Calculated properties

| crystal | symmetry | method | result |
|---|---|---|---|
| Pd7P2Te | I4/mmm | r2SCAN | resistivity times mean free path along worst axis 40.6 ×10⁻¹⁶ Ω m² |
| KRhRuCl6 | P312 | HSE06 | theoretical band gap 2.0 eV |